Q: What does RPBE//r2SCAN+rVV10 give for the removal of one surface atom as AlH(g) on Al(111) slab, initially bare, with H surface coverage of 21.8 atoms per square nanometre (surface area of 0.83 nm² per cell) (remark: not checked against measurements; a rebuilt layer, which a real surface needn't reach; an upper bound)?
A: The lowest removal energy found among the sites, with any ligands supplied by the surface is 2.93 eV.

Q: What does r2SCAN+rVV10 give for MoF6 adsorbed on amorphous Si2N2O surface model with NH2, OH and NH groups at respective areal densities of 1.7, 3.4 and 3.4 nm⁻² (A = 1.18 nm² per cell) (remark: not checked against measurements; includes a surface proton's move; one patch of a glass that a learned potential made; the slab has a lower form)?
A: The ΔE_ads for the molecularly adsorbed state (negative = stable) is -1.29 eV.

Q: What does r2SCAN+rVV10 give for the reaction Mg* + 2 F* + 2 H2(g) → Mg vacancy + MgH2(g) + 2 HF(g) at a top Mg atom (originally bonded to 5 F) on MgF2(110) surface (surface area of 1.58 nm² per cell) (remark: this method missed its lab check on which materials etch)?
A: The total reaction energy per atom removed is 9.69 eV.

Q: What does r2SCAN+rVV10 give for tetragonal (P42/nmc) Hf0.5Zr0.5O2 with Gd on 6.25% of the cation sites and compensating vacancies on 1.56% of the O sites (clamped to the polar phase's (001) plane at -2% biaxial strain, in its own lowest orientation, one quasi-random Hf15Zr15Gd2O63 cell)?
A: The volume/cation is 33.27 Å3 and the in-plane film stress, averaged over the two in-plane directions (tensile > 0) is -4.3 GPa.

Q: What does rev-vdW-DF2 give for the band of the antisymmetric deformation of CH3 bonded to N (mixed with the umbrella of CH3 bonded to N; 8 modes per cell) at the reacting site after the step O-H* + SiMe2(NMe2)2 → O-SiMe(NMe2)2* + CH4 on amorphous SiO2 with 4.1 OH per nm² (1.5 nm² cell) (remark: such values missed their lab check in r2SCAN+rVV10; one small patch, and a learned potential made the glass; the product may have lower forms)?
A: The intensity-weighted ⟨ν̃_harm⟩ is 1446 cm⁻¹.

Q: What does DD-PBE0 give for nitrogen substituting for oxygen in amorphous indium gallium zinc oxide (In:Ga:Zn = 3:1:1) (O site originally coordinated by Zn (1.91 Å) and two In (2.02 and 2.03 Å)) (remark: a learned potential made the glass; not checked against measurements, and a related check on crystals missed; one site in one model)?
A: The energy change on filling the oxygen vacancy from ½N2 (charge 0 before and -1 after, Fermi level at the conduction band edge, negative if favourable) is 1.09 eV.

Task: estimate the r2SCAN result for F on O's site next to Ga on Hf's site in HfZrO4 (space group Pc) (an ordered alloy, in its lowest form at each charge) (remark: not checked against measurements).
Answer: relaxation volume ΔV_rel of the 0 charge state -0.6 Å3, biaxial strain coefficient of the formation energy, (001) plane, tensile strain positive, charge state q = 0 1 meV/% and slope of defect formation energy vs. axial tensile strain, uniaxial stress in the [100] direction, q = 0 -20 meV/%

Task: estimate the r2SCAN result for Ga2O3 (space group C2/m) (β-gallia-type structure, axes b < c < a, β = 104°, in tension along [001], other stresses relaxed).
Answer: lateral strain in the [010] direction at 8.1% elongation -0.3 %, lateral strain in the [010] direction at 8.4% elongation -0.5 %, lateral strain in the [010] direction at 8.8% elongation -0.6 % and lateral strain in the [010] direction at 10% elongation -1.4 %

Q: What does HSE06 give for a tungsten substitutional on tin in rutile stannic oxide (remark: spin-orbit coupling matters here, and is left out; less sure for a partly filled d or f shell; the host's gap may be too narrow)?
A: The (+2/+1) CTL above the VBM is 1.96 eV and the (+2/+1) CTL below the CBM is 0.90 eV.

Q: What does PBEsol give for the band of the Ge-H stretch of GeH bonded to three Si (one mode per cell) at the reacting site before the step Cl* + H* → HCl(g) (at two bonded surface atoms (Si-Cl and Ge-H)) on otherwise hydrogen-terminated Si(110) surface (in-plane cell area of 1.3 nm²)?
A: The vibrational frequency in the harmonic approximation is 2010 cm⁻¹.

Q: What does ωB97X-D3(BJ) give for gaseous AsCl2(NEtMe)⁻ (doublet, anion of: dichloro(ethylmethylamino)arsine)?
A: The Hirshfeld charge q(As) is 0.17 e, the lowest Cl Hirshfeld atomic charge is -0.48 e, the maximum Hirshfeld partial charge among the Cl atoms is -0.45 e, the NMeEt ligand charge (Hirshfeld) is -0.24 e, the integrated spin density on the As atom (Hirshfeld partitioning) is 0.75 and the lowest spin population on an individual chlorine atom from Hirshfeld analysis is 0.05.

Task: estimate the scalar-relativistic r2SCAN result for an isolated neutral Be–Ag atom pair (lowest state found, V(r)/(Z_1Z_2e²/4πε_0r)) (remark: not checked against measurements).
Answer: φ(r = 0.4 Å) 0.112, φ(r = 0.45 Å) 0.0913, φ(r = 0.5 Å) 0.0756, φ(r = 0.6 Å) 0.0535, φ(r = 0.7 Å) 0.0380 and φ(r = 0.8 Å) 0.0263

Task: estimate the ωB97M-V//ωB97X-D3(BJ) result for the gas-phase dissociative electron attachment e⁻ + Al(iPr)2 → Al(iPr) + iPr⁻ (remark: not checked against measurements).
Answer: thermodynamic threshold energy at 0 K 1.63 eV

Task: estimate the r2SCAN on r2SCAN+rVV10 geometries result for a surface Si atom (bonded to 2 Si and 3 Ti, and to C of the adsorbate; 0.1 Å above the adsorbate-free surface's top heavy atom) beside intact adsorbed CO on clean (001) face of TiSi2 in the C54 structure (surface coverage 0.64 nm⁻²) (remark: the thin slab distorts; the surface is metastable, as it has a lower form).
Answer: ground-state Bader charge of Si 0.29 e and q_Bader(Si) with the core hole (hole charge included) -0.39 e

Task: estimate the rev-vdW-DF2 result for 1H-NbS2 monolayer, free-standing, with one top-side S point vacancy and one Bi atom (remark: the same calculation in r2SCAN+rVV10 missed its lab check).
Answer: E_sheet + E_free atom − E_sheet+atom at the most stable site 2.96 eV, relative energy of the permeation transition state (reference: isolated atom) 1.81 eV, energy at the most stable site relative to bulk Bi -0.18 eV, E_TS for penetration vs. bulk Bi 4.60 eV, most favorable site energy, adatom on the perfect sheet as reference -0.12 eV and transition-state energy for passing through the sheet, relative to an adatom on the pristine sheet 4.66 eV

Task: estimate the ωB97M-V//ωB97X-D3(BJ) result for gaseous SrI (name: strontium monoiodide) (remark: the neutral has a lower form).
Answer: energy change on structural relaxation of the cation after vertical ionization 0.04 eV and change in anion energy upon geometry optimization from the neutral structure -0.13 eV

Task: estimate the r2SCAN+rVV10 result for the reaction 1/2 Br2(g) → Br(surface) on bromine-modified NiSi(010) (initially bare, 3.5 adsorbed Br/nm², Pnma indexing with b as the smallest lattice constant) (surface area of 1.13 nm² per cell) (remark: not checked against measurements; a rebuilt layer, which a real surface needn't reach; the starting surface has a lower form).
Answer: average reaction energy from zero to this coverage -2.10 eV and interval-averaged reaction energy (coverage from 0.9/nm² to the current coverage) -2.05 eV

Task: estimate the r2SCAN+rVV10 result for wurtzite-structure AlN containing 16.7 at.% calcium and 16.7 at.% titanium relative to total cations ((0001) film, biaxial strain ε = +2%, one Al32Ca8Ti8N48 quasirandom cell, no domain walls).
Answer: clamped-ion e33 -0.49 C m⁻², internal-strain contribution to the piezoelectric constant e33 2.43 C m⁻² and clamped-ion component C33 of the elastic tensor 352 GPa

Task: estimate the r2SCAN+rVV10 result for the reaction Si-O + H2O → Si-OH + H-O of one molecule with one Si-O bond in amorphous-phase Zn2SiO4 (at one 1.6 Å bond picked for a low transition state, with the attacked Si bonded to 4 O, and the leaving O to 1 Si and 1 Zn at an angle of 109° to the bond, in the product) (remark: a learned potential made the glass; other bonds change too).
Answer: d(Si–O) between the attacked and leaving atoms 2.91 Å, r(Si_attacked–O_molecule) 1.66 Å, distance between the O of the molecule and the transferred H 2.22 Å and O···H distance (leaving atom to transferred atom) 0.98 Å

Q: What does HSE06 on r2SCAN geometries give for an additional Al atom in organosilicate glass (SiCOH) containing one CH3 group for every three Si (charge state 0, averaged over the lowest-energy site in each cell) (remark: not checked against measurements; the glass is a bond-switching model)?
A: The solution energy with a gas-phase Al atom as reference is -1.26 eV.

Task: estimate the r2SCAN+rVV10//rev-vdW-DF2 result for the reaction Ru(Me-amd)2(CO)2* → Ru(CH3NC(CH3)NCH2)(Me-amd)(CO)2* + H* on Ru(0001) precovered with 5.0 O per nm² (1.59 nm² cell, Me-amd: N,N'-dimethylacetamidinate) (remark: the same calculation in rev-vdW-DF2 missed its lab check on clean surfaces' barriers).
Answer: transition-state energy relative to the adsorbed reactant 0.74 eV, energy of the activated complex relative to the reactant in the gas phase -2.87 eV and change in apparent activation energy relative to the clean surface, both measured from the gas phase 0.78 eV

Q: What does ωB97M-V//ωB97X-D3(BJ) give for the gas-phase dissociation ReO2Me⁺ → Re(O)Me + O⁺ (remark: not checked against measurements)?
A: The dissociation energy (T = 0 K) is 11.41 eV.

Q: What does r2SCAN+rVV10 give for wurtzite Al0.75Sc0.25N with In on 2.08% of the cation sites (stress-free, one quasi-random Al35Sc12InN48 cell)?
A: The static dielectric constant perpendicular to c at fixed strain is 9.12 and the κ_33 (static, fixed strain) is 11.94.

Q: What does HSE06 on r2SCAN geometries give for a Ga atom (bonded to 5 O; 2.78 Å from the defect) at an O vacancy holding two H (charge 0; as two H on metals; the missing O was bonded to 3 Ga; nearest metals Ga at 1.8 Å, Ga at 2.0 Å, Ga at 2.4 Å, Ga at 2.8 Å and Zn at 3.2 Å) in non-crystalline In–Ga–Zn oxide with [In]:[Ga]:[Zn] = 1:4:1 (remark: such values missed their lab check; a learned potential made the glass; the sign means little, as η is near 1)?
A: The ⁷¹Ga NMR quadrupolar coupling parameter C_Q is 9.6 MHz.